Calculated properties

1. ordered BeZnTe₀.₅S₁.₅ (Cm, #8): GW (G0W0@r2SCAN) calculated electronic band gap 3.40 eV
2. ordered GaSb₀.₂₅As₀.₇₅ (Amm2, #38): PBEsol (remark: doubtful: the gap is so narrow that the bands may be crossed or inverted) calculated electronic band gap 0.03 eV [experiment: GaSb0.25As0.75 (alloy, F-43m): band gap = 1.08 eV (film, 300 K, photoemission)]
3. Pd1 Rh2 (I4/mmm, #139): HSE06 calculated electronic band gap 0.00 eV
4. Ag2 Cu3, (101) film, approx. thickness 8 Å, Ti instead of the outermost Ag: HSE06 calculated electronic band gap 0.00 eV
5. LiCNS (Pnma): PBEsol+D3(BJ) calculated electronic band gap 3.76 eV
6. Ag1 In1 Se3 Sn1 (Cmcm, #63): HISS calculated electronic band gap 1.46 eV
7. Mo4 V1 W8 (R3̄m, #166): r2SCAN+SOC calculated electronic band gap 0.00 eV
8. Cu1 K1 Na1 S2 (Cmc2₁, #36): HISS calculated electronic band gap 0.00 eV